DFT results

Within transition-state theory on HSE06-D3(BJ)//r²SCAN+rVV10, the reaction H2O(g) → OH* + H* (dissociative adsorption; OH goes to the In atom and H to the P atom) at two bonded surface atoms (bare In and bare P) on clean InP(111)A-2×2 (1.80 nm² cell) (remark: r2SCAN+rVV10 missed its lab check on barriers) is found to have a lg(r/s⁻¹) per free surface site, gas → TS, 1 Torr, 400 °C of -2.1, a lg(r/s⁻¹) per free surface site, gas → TS, 1 Torr, 550 °C of -1.2, a lg(r/s⁻¹) per free surface site, gas → TS, 1 Torr, 700 °C of -0.5, a log10 of the rate coefficient in s⁻¹ for crossing the barrier out of the adsorbed state at 400 °C of 4.2, a log10 of the rate coefficient in s⁻¹ for crossing the barrier out of the adsorbed state at 550 °C of 5.7 and a log10 of the rate coefficient in s⁻¹ for crossing the barrier out of the adsorbed state at 700 °C of 6.7.
Within transition-state theory on r²SCAN+rVV10, the etch step (*O)SiF(CH3)2 + HF(g) → *OH + SiF2(CH3)2(g) (HF breaking the last Si-O back bond) on α-cristobalite SiO2(101) with 4.9 single silanols per nm² (1.63 nm² cell) (remark: this method missed its lab check on barriers) is found to have a common logarithm of the rate in s⁻¹ per empty site for crossing the barrier from the gas at 1 Torr and 250 °C of -2.3, a common logarithm of the rate in s⁻¹ per empty site for crossing the barrier from the gas at 1 Torr and 600 °C of -0.2, a common logarithm of the rate coefficient in s⁻¹ for crossing the barrier from the adsorbed state at 25 °C of -6.8, a common logarithm of the rate coefficient in s⁻¹ for crossing the barrier from the adsorbed state at 250 °C of 1.7 and a common logarithm of the rate coefficient in s⁻¹ for crossing the barrier from the adsorbed state at 600 °C of 6.3.
Within transition-state theory on HSE06-D3(BJ)//r²SCAN+rVV10, the etch step SF6(g) → 3 F (each on 1 Al) + SF3 (on 1 N) (SF6 breaking its S-F bond) on clean AlN(10-10) surface (computational cell spanning 0.93 nm² in the surface plane) (remark: not checked against measurements; a spin crossing wasn't calculated; its electronic state is in doubt) is found to have a common logarithm of the rate in s⁻¹ per empty site for crossing the barrier from the gas at 1 Torr and 25 °C of 1.5, a common logarithm of the rate in s⁻¹ per empty site for crossing the barrier from the gas at 1 Torr and 250 °C of 2.3, a common logarithm of the rate in s⁻¹ per empty site for crossing the barrier from the gas at 1 Torr and 600 °C of 3.0, a common logarithm of the rate coefficient in s⁻¹ for crossing the barrier from the adsorbed state at 25 °C of 6.4, a common logarithm of the rate coefficient in s⁻¹ for crossing the barrier from the adsorbed state at 250 °C of 9.5 and a common logarithm of the rate coefficient in s⁻¹ for crossing the barrier from the adsorbed state at 600 °C of 11.2.
Within transition-state theory on RPBE//r²SCAN+rVV10, the reaction Ga(CH3)3(g) + H* → Ga(CH3)2* + CH4(g) (exchange with a surface group; the two bonds swap partners) at a surface Ge atom on Ge(110)-H surface (cell cross-section 1.36 nm² parallel to the surface) (remark: not checked against measurements) is found to have a lg(r/s⁻¹) per free surface site, gas → TS, 1 Torr, 300 °C of -13.1, a lg(r/s⁻¹) per free surface site, gas → TS, 1 Torr, 400 °C of -11.1 and a lg(r/s⁻¹) per free surface site, gas → TS, 1 Torr, 500 °C of -9.7.
Within transition-state theory on HSE06-D3(BJ)//r²SCAN+rVV10, the reaction SiH3CH3(g) + H* → SiH2CH3* + H2(g) (exchange with a surface group; the two bonds swap partners) at a surface Si atom on Si(111)-H surface (cell cross-section 1.15 nm² parallel to the surface) (remark: not checked against measurements) is found to have a lg(r/s⁻¹) per free surface site, gas → TS, 1 Torr, 400 °C of -13.3, a lg(r/s⁻¹) per free surface site, gas → TS, 1 Torr, 600 °C of -9.6, a lg(r/s⁻¹) per free surface site, gas → TS, 1 Torr, 800 °C of -7.2, a lg(r/s⁻¹) per free surface site, gas → TS, 1 Torr, 1000 °C of -5.5, a log10 of the rate coefficient in s⁻¹ for crossing the barrier out of the adsorbed state at 400 °C of -5.3 and a log10 of the rate coefficient in s⁻¹ for crossing the barrier out of the adsorbed state at 600 °C of -1.3.
The ligand transfer F* + SiCl4 → Cl* + SiFCl3, which hands Cl to a top Al atom (originally bonded to 3 O and 3 F; already with 2 Cl in place of as many F) on fluorinated α-Al2O3 (0001) surface with an F coverage of 15.3 nm⁻² (simulation cell with a 1.37 nm² cross-section parallel to the surface) was studied in transition-state theory on r²SCAN+rVV10 (remark: this method missed its lab check on barriers; a higher saddle may lie on the way; a lower path may exist; a surface atom is also pulled from its site), where its log10 of the pseudo-first-order rate constant in s⁻¹ per free site, from the gas at 1 Torr and 150 °C equals -26.6, its log10 of the pseudo-first-order rate constant in s⁻¹ per free site, from the gas at 1 Torr and 250 °C equals -20.9, its log10 of the pseudo-first-order rate constant in s⁻¹ per free site, from the gas at 1 Torr and 350 °C equals -17.0, its log10 of the unimolecular rate constant in s⁻¹ at 150 °C, adsorbed state to transition state equals -19.2, its log10 of the unimolecular rate constant in s⁻¹ at 250 °C, adsorbed state to transition state equals -12.9 and its log10 of the unimolecular rate constant in s⁻¹ at 350 °C, adsorbed state to transition state equals -8.6.
The etch step CH2F2(g) → CH2F (on 1 Sb) + F (on 1 Ga) (CH2F2 breaking its C-F bond) on clean GaSb(110) surface (computational cell spanning 1.58 nm² in the surface plane) was studied in transition-state theory on RPBE//r²SCAN+rVV10 (remark: not checked against measurements), where its common logarithm of the rate in s⁻¹ per empty site for crossing the barrier from the gas at 1 Torr and 25 °C equals -17.9, its common logarithm of the rate in s⁻¹ per empty site for crossing the barrier from the gas at 1 Torr and 250 °C equals -9.4 and its common logarithm of the rate in s⁻¹ per empty site for crossing the barrier from the gas at 1 Torr and 600 °C equals -4.6.
The reaction C-H* + ZnEt2 → C-ZnEt* + C2H6 (ligand exchange on a hydrogen-ended surface) on diamond(111), with one H on each top C atom (0.88 nm² cell) was studied in transition-state theory on r²SCAN+rVV10 (remark: not checked against measurements), where its lg(r/s⁻¹) per free surface site, gas → TS, 1 Torr, 100 °C equals -27.6, its lg(r/s⁻¹) per free surface site, gas → TS, 1 Torr, 200 °C equals -21.6, its lg(r/s⁻¹) per free surface site, gas → TS, 1 Torr, 300 °C equals -17.7, its lg(r/s⁻¹) per free surface site, gas → TS, 1 Torr, 400 °C equals -14.9, its log10 of the rate coefficient in s⁻¹ for crossing the barrier out of the adsorbed state at 100 °C equals -21.5 and its log10 of the rate coefficient in s⁻¹ for crossing the barrier out of the adsorbed state at 200 °C equals -14.3.
Within transition-state theory on rev-vdW-DF2//r²SCAN+rVV10, the etch step (*Ge)(*Si)(*SiF)GeF + HF(g) → (*Ge)(*SiF)GeF2 + *SiH (HF breaking the Ge-Si back bond) on F-covered Si0.5Ge0.5(100) surface (2×1, 1 F on each dimer atom) (reactive Ge (initial bond lengths to F, Si, Si, Ge of 1.75, 2.40, 2.47, 2.44 Å), scission of the 2.40 Å bond, 1.22 nm² supercell) (remark: r2SCAN+rVV10 missed its lab check on barriers; one random arrangement of the alloy) is found to have a common logarithm of the rate in s⁻¹ per empty site for crossing the barrier from the gas at 1 Torr and 25 °C of -16.7, a common logarithm of the rate in s⁻¹ per empty site for crossing the barrier from the gas at 1 Torr and 250 °C of -8.4, a common logarithm of the rate in s⁻¹ per empty site for crossing the barrier from the gas at 1 Torr and 600 °C of -3.8, a common logarithm of the rate coefficient in s⁻¹ for crossing the barrier from the adsorbed state at 25 °C of -14.9, a common logarithm of the rate coefficient in s⁻¹ for crossing the barrier from the adsorbed state at 250 °C of -3.1 and a common logarithm of the rate coefficient in s⁻¹ for crossing the barrier from the adsorbed state at 600 °C of 3.2.
Within transition-state theory on r²SCAN+rVV10, the reaction O-GaEt2* + H2O → O-GaEt(OH)* + C2H6 (co-reactant's ligand exchange; following O-H* + GaEt3 → O-GaEt2* + C2H6; the grafted Ga is bonded to one O and one OH of the surface) on hydroxylated bixbyite In2O3(111), with 3.4 bridging OH per nm² (1.78 nm² cell) (remark: this method missed its lab check on barriers; a higher saddle may lie on the way; the barrier may be largely the molecule's release from another site) is found to have a lg(r/s⁻¹) per free surface site, gas → TS, 1 Torr, 300 °C of 0.9, a lg(r/s⁻¹) per free surface site, gas → TS, 1 Torr, 400 °C of 1.0, a log10 of the rate coefficient in s⁻¹ for crossing the barrier out of the adsorbed state at 100 °C of -2.8, a log10 of the rate coefficient in s⁻¹ for crossing the barrier out of the adsorbed state at 200 °C of 0.5, a log10 of the rate coefficient in s⁻¹ for crossing the barrier out of the adsorbed state at 300 °C of 2.7 and a log10 of the rate coefficient in s⁻¹ for crossing the barrier out of the adsorbed state at 400 °C of 4.3.
The reaction W(CO)6 → W(CO)5* + CO* (dissociative adsorption) on clean gold (111) surface (cell cross-section 1.16 nm² parallel to the surface) was studied in transition-state theory on rev-vdW-DF2//r²SCAN+rVV10 (remark: r2SCAN+rVV10 missed its lab check on barriers; a barrierless path may exist), where its lg(r/s⁻¹) per free surface site, gas → TS, 1 Torr, 100 °C equals -7.3, its lg(r/s⁻¹) per free surface site, gas → TS, 1 Torr, 200 °C equals -5.7, its lg(r/s⁻¹) per free surface site, gas → TS, 1 Torr, 300 °C equals -4.6, its lg(r/s⁻¹) per free surface site, gas → TS, 1 Torr, 400 °C equals -3.9, its log10 of the rate coefficient in s⁻¹ for crossing the barrier out of the adsorbed state at 100 °C equals 1.1 and its log10 of the rate coefficient in s⁻¹ for crossing the barrier out of the adsorbed state at 200 °C equals 3.4.
Within transition-state theory on RPBE//r²SCAN+rVV10, the ligand transfer Cl* + Ga(CH3)3 → CH3* + GaCl(CH3)2, which hands CH3 to a top Hf atom (originally bonded to 4 O and 3 Cl) on chlorinated m-HfO2(-111), Cl areal density 9.2 × 10¹⁴ cm⁻² (simulation cell with a 1.31 nm² cross-section parallel to the surface) (remark: r2SCAN+rVV10 missed its lab check on barriers; a lower path may exist; includes the strain of a crowded layer; the saddle may be that of another motion) is found to have a log10 of the pseudo-first-order rate constant in s⁻¹ per free site, from the gas at 1 Torr and 150 °C of -28.6, a log10 of the pseudo-first-order rate constant in s⁻¹ per free site, from the gas at 1 Torr and 250 °C of -23.4 and a log10 of the pseudo-first-order rate constant in s⁻¹ per free site, from the gas at 1 Torr and 350 °C of -19.9.
Within transition-state theory on rev-vdW-DF2//r²SCAN+rVV10, the ligand transfer F* + SiCl3(CH3) → Cl* + SiFCl2(CH3), which hands Cl to a top Si atom (originally bonded to 3 N and 1 F) on (0001) surface of β-Si3N4 covered with 6.0 F/nm² and 6.0 NH/nm² (simulation cell with a 1.50 nm² cross-section parallel to the surface) (remark: r2SCAN+rVV10 missed its lab check on barriers) is found to have a log10 of the pseudo-first-order rate constant in s⁻¹ per free site, from the gas at 1 Torr and 150 °C of -23.3, a log10 of the pseudo-first-order rate constant in s⁻¹ per free site, from the gas at 1 Torr and 250 °C of -18.8, a log10 of the pseudo-first-order rate constant in s⁻¹ per free site, from the gas at 1 Torr and 350 °C of -15.7, a log10 of the unimolecular rate constant in s⁻¹ at 150 °C, adsorbed state to transition state of -15.4, a log10 of the unimolecular rate constant in s⁻¹ at 250 °C, adsorbed state to transition state of -10.3 and a log10 of the unimolecular rate constant in s⁻¹ at 350 °C, adsorbed state to transition state of -6.8.
Within transition-state theory on HSE06-D3(BJ)//r²SCAN+rVV10, the reaction H2O(g) → OH* + H* (dissociative adsorption; OH goes to the Ga atom and H to the P atom) at two bonded surface atoms (bare Ga and bare P) on pristine GaP(110) (calculated in a cell of 1.25 square nanometers) (remark: r2SCAN+rVV10 missed its lab check on barriers) is found to have a log_10 r for barrier crossing from the gas phase (r in s⁻¹ per unoccupied site, p = 1 Torr, T = 400 °C) of -1.3, a log_10 r for barrier crossing from the gas phase (r in s⁻¹ per unoccupied site, p = 1 Torr, T = 550 °C) of -0.6, a log_10 r for barrier crossing from the gas phase (r in s⁻¹ per unoccupied site, p = 1 Torr, T = 700 °C) of 0.0, a common logarithm of the rate coefficient in s⁻¹ for reaction from the adsorbed state at T = 400 °C of 2.2, a common logarithm of the rate coefficient in s⁻¹ for reaction from the adsorbed state at T = 550 °C of 4.2 and a common logarithm of the rate coefficient in s⁻¹ for reaction from the adsorbed state at T = 700 °C of 5.6.
Within transition-state theory on ωB97M-V//r²SCAN+rVV10, the etch step *TiCl2 + HCl(g) → *TiCl2-Cl + H (on 1 O) (HCl splitting its H-Cl bond; once the site has reacted with 2 HCl) on bare anatase TiO2(001) (1.28 nm² cell) (remark: not checked against measurements; the reference surface relaxed to a lower form; the surface is metastable, as it has a lower form) is found to have a log10 of the pseudo-first-order rate constant in s⁻¹ per free site, from the gas at 1 Torr and 25 °C of 4.2, a log10 of the pseudo-first-order rate constant in s⁻¹ per free site, from the gas at 1 Torr and 250 °C of 3.5, a log10 of the pseudo-first-order rate constant in s⁻¹ per free site, from the gas at 1 Torr and 600 °C of 3.2, a log10 of the unimolecular rate constant in s⁻¹ at 25 °C, adsorbed state to transition state of 9.5, a log10 of the unimolecular rate constant in s⁻¹ at 250 °C, adsorbed state to transition state of 10.5 and a log10 of the unimolecular rate constant in s⁻¹ at 600 °C, adsorbed state to transition state of 10.9.
Within transition-state theory on r²SCAN+rVV10, the etch step *YF3 + HF(g) → *YF3-F + H (on 1 O), where F is shared with Y (HF splitting its H-F bond) on fluorinated bixbyite-phase Y2O3(111), surface F density 9.3 nm⁻² (computational cell spanning 1.94 nm² in the surface plane) (remark: not checked against measurements; the surface has many forms, and lower ones may exist) is found to have a common logarithm of the rate in s⁻¹ per empty site for crossing the barrier from the gas at 1 Torr and 250 °C of 1.5, a common logarithm of the rate in s⁻¹ per empty site for crossing the barrier from the gas at 1 Torr and 600 °C of 2.1, a common logarithm of the rate coefficient in s⁻¹ for crossing the barrier from the adsorbed state at 25 °C of -3.8, a common logarithm of the rate coefficient in s⁻¹ for crossing the barrier from the adsorbed state at 250 °C of 3.3 and a common logarithm of the rate coefficient in s⁻¹ for crossing the barrier from the adsorbed state at 600 °C of 7.2.